Simulation summary

Formula & Symmetry & System & Theory & Remark & Result \\
\hline
Pt$_{2}$NbSe$_{6}$ & C2/m, No. 12 & - & HSE06+D3(BJ) & - & electronic density of states near the Fermi level (within about 0.2 eV) 0.258 states/eV per atom \\
Hf$_{4}$BP$_{3}$ & Pm$\bar{3}$m, No. 221 & - & LDA (VWN) & - & electronic density of states near the Fermi level (within about 0.2 eV) 0.346 states/eV per atom \\
SnTi$_{2}$N & P6$_{3}$/mmc, No. 194 & -1% (0001) biaxial strain & r2SCAN & - & electronic density of states near the Fermi level (within about 0.2 eV) 0.721 states/eV per atom; energy relative to the unstrained structure 0.024 meV atom⁻¹; mean in-plane stress σ$_{∥}$ (positive = tensile) -0.183 GPa \\
Hf4IrZn3 & Pmmm & - & PBEsol & - & electronic density of states near the Fermi level (within about 0.2 eV) 0.516 states/eV per atom; Hill-averaged shear modulus G$_{H}$ 40.20 GPa; Hill-averaged Young's modulus 110.3 GPa; Poisson's ratio ν$_{H}$ in the Hill approximation 0.372; aggregate compressional wave velocity V$_{P}$ 3.852 km s⁻¹; isotropic aggregate V$_{S}$ 1.740 km s⁻¹ \\
Zr3Se2 & I4/mmm & at 3 GPa & GFN1-xTB (tight binding) & - & electronic density of states near the Fermi level (within about 0.2 eV) 2.945 states/eV per atom \\
Al$_{3}$InN$_{2}$P$_{2}$ & Cmm2, No. 35 & in the InAl$_{3}$N$_{2}$As$_{2}$ lattice & HSEsol & - & electronic density of states near the Fermi level (within about 0.2 eV) 0.141 states/eV per atom \\
Mn$_{8}$Ge & I4/mmm, No. 139 & +0.8% (001) biaxial strain & r2SCAN & - & electronic density of states near the Fermi level (within about 0.2 eV) 1.068 states/eV per atom; energy relative to the unstrained structure 0.924 meV atom⁻¹; mean in-plane stress σ$_{∥}$ (positive = tensile) 1.852 GPa \\
Zn2GaMg & Pmma & +2% uniaxial strain along [001] & r2SCAN+SOC & - & electronic density of states near the Fermi level (within about 0.2 eV) 0.300 states/eV per atom \\
Cu$_{3}$CrTe$_{4}$ & P$\bar{4}$3m, No. 215 & - & HSE06 & - & electronic density of states near the Fermi level (within about 0.2 eV) 0.296 states/eV per atom; DOS spin polarization near E$_{F}$ 5.22 %; highest spin magnetic moment among all atomic sites 3.064 Bohr magnetons \\
BeCuSe$_{2}$ & I$\bar{4}$2d, No. 122 & uniaxially strained by -0.5% along [110] & r2SCAN & - & electronic density of states near the Fermi level (within about 0.2 eV) 0.678 states/eV per atom; energy relative to the unstrained structure 0.155 meV atom⁻¹; applied uniaxial stress (σ > 0 for tension) -0.348 GPa \\
Ga$_{5}$AgCu$_{3}$ & I$\bar{4}$m2, No. 119 & - & vdW-DF2 & doubtful & electronic density of states near the Fermi level (within about 0.2 eV) 0.322 states/eV per atom \\
PtNi$_{4}$Ti & F$\bar{4}$3m, No. 216 & external pressure of 10 GPa & r2SCAN & - & electronic density of states near the Fermi level (within about 0.2 eV) 0.875 states/eV per atom \\
Pt$_{2}$MnSc & P4/mmm, No. 123 & - & PBEsol & - & electronic density of states near the Fermi level (within about 0.2 eV) 0.423 states/eV per atom; mean Fermi velocity ⟨v$_{F}$⟩ 4.154 10⁵ m/s; DOS spin polarization near E$_{F}$ -86.19 %; Hill-averaged shear modulus G$_{H}$ 84.26 GPa; Hill-averaged Young's modulus 218.9 GPa; elastic constant C$_{11}$ 255.6 GPa \\
MgPd2Ag & Fm-3m & - & LDA & - & electronic density of states near the Fermi level (within about 0.2 eV) 0.207 states/eV per atom \\
NiCuRu$_{4}$ & P3m1, No. 156 & - & r2SCAN & - & electronic density of states near the Fermi level (within about 0.2 eV) 0.931 states/eV per atom \\
PtSnTiSe$_{6}$ & P3m1, No. 156 & - & r2SCAN+rVV10 & - & electronic density of states near the Fermi level (within about 0.2 eV) 0.143 states/eV per atom \\
BaIr2BAs & I4mm & - & HSE06 & - & electronic density of states near the Fermi level (within about 0.2 eV) 0.213 states/eV per atom \\
AgNi$_{2}$Sc$_{3}$ & P4/mmm, No. 123 & +2.4% (100) biaxial strain & HSE06 & - & electronic density of states near the Fermi level (within about 0.2 eV) 0.445 states/eV per atom \\
Co$_{3}$PdSiGe$_{3}$ & Cm, No. 8 & -0.8% (100) biaxial strain & r2SCAN+rVV10 & - & electronic density of states near the Fermi level (within about 0.2 eV) 0.494 states/eV per atom; energy relative to the unstrained structure 1.091 meV atom⁻¹; mean in-plane stress σ$_{∥}$ (positive = tensile) -1.767 GPa \\
Fe$_{4}$EuCaSi$_{4}$ & Cmmm, No. 65 & - & PBEsol & - & electronic density of states near the Fermi level (within about 0.2 eV) 1.320 states/eV per atom; DOS spin polarization near E$_{F}$ 7.60 %; highest spin magnetic moment among all atomic sites 6.560 Bohr magnetons \\
Sr2IrRhZn4 & Amm2 & +2.25% shear strain between [001] and [100] & MS0 & - & electronic density of states near the Fermi level (within about 0.2 eV) 0.495 states/eV per atom \\
PtFeHfSi$_{2}$ & I$\bar{4}$m2, No. 119 & - & r2SCAN-L & - & electronic density of states near the Fermi level (within about 0.2 eV) 0.433 states/eV per atom \\
Rh$_{3}$IrZr$_{2}$ & R$\bar{3}$m, No. 166 & - & r2SCAN & - & electronic density of states near the Fermi level (within about 0.2 eV) 0.980 states/eV per atom \\
In$_{5}$AuY$_{3}$ & P$\bar{6}$2m, No. 189 & - & PBEsol+SOC & - & electronic density of states near the Fermi level (within about 0.2 eV) 0.456 states/eV per atom \\